First-principles data

[r²SCAN] VTa₄B₆ in P2/m: density of states within about 0.4 eV of the Fermi level = 0.286 states/eV per atom
[r²SCAN] M-type LuTaO4 in C2/c (remark: doubtful): mean electron mass = 1.63 m_e
[GGA-PBEsol] V₂CdCaO₇ in C2: energy of formation = -2.41 eV/atom
[r2SCAN+D3(BJ)] Hf2TiTe6 in P-31m: density = 7.333 g/cm³, mean distance to the nearest neighbour = 2.814 Å, lattice constant a = 6.768 Å, lattice constant c = 6.681 Å, mean distance from Ti to its 6 nearest neighbours = 2.800 Å, mean distance from Hf to its 6 nearest neighbours = 2.862 Å
[HSEsol] SnCu₂In₂ in C2/c: density of states within about 0.2 eV of the Fermi level = 0.288 states/eV per atom
[GGA-PBEsol] MoWCr₂N₄ in P-6m2: bulk modulus = 376 GPa
[GGA-PBEsol] CuTiHf (110) surface in P4/nmm, 4.3 Å thick layer: surface energy = 2.06 J/m2
[MS-B86bl] CrCoP₂ in P2₁/m (remark: doubtful: it includes the strain energy of another functional's geometry): energy of formation = -0.48 eV/atom